Calculated properties

ZnAl (space group Cm), +1% biaxial strain in the (001) plane
functional: PBE
average volume per atom: 16.0 Å3/atom

GaAlPSb (space group Pmm2)
functional: PBE
ΔH_f: -0.30 eV per atom